OsGa3 in P4_2/mnm | r²SCAN | largest phonon frequency in the Brillouin zone: 330 cm⁻¹ | highest zone-centre LO frequency: 330 cm⁻¹ | average phonon frequency: 164 cm⁻¹ | Debye temperature from the first moment of the phonon density of states: 315 K | widest phononic band gap: 27 cm⁻¹ | ZPE: 30.6 meV per atom